DFT results

| Compound | Case | Functional | Remark | Defect-induced As 3d BE shift in the initial-state approximation (one atom, 3.8 Å from the defect center) [eV] | Defect-induced As 3d BE shift in the initial-state approximation (one atom, 4.0 Å from the defect center) [eV] | Defect-induced Al 2p BE shift in the initial-state approximation (one atom, 4.1 Å from the defect center) [eV] | Defect-induced As 3d BE shift in the initial-state approximation (one atom, 4.2 Å from the defect center) [eV] | Defect-induced As 3d BE shift in the initial-state approximation (one atom, 4.3 Å from the defect center) [eV] | Defect-induced In 3d BE shift in the initial-state approximation (one atom, 4.3 Å from the defect center) [eV] |
|---|---|---|---|---|---|---|---|---|---|
| Al2O3 on In0.5Ga0.5As(001) (As-term.) | As dangling bond (backed by one As, one Ga and one In) with O in place of the As (charge -2; 1.6 Å into the In0.5Ga0.5As from the interface; nearest its centre are O at 0.0 Å, Ga at 1.8 Å and In at 2.0 Å) in a stack | PBEsol on HSE06 geometries | atoms' shifts narrowly missed their lab check; one small model of the interface; the alloy is an ordered stand-in; includes a wider rearrangement of the stack | -0.46 | -0.30 | -0.35 | -1.02 | -0.43 | -0.38 |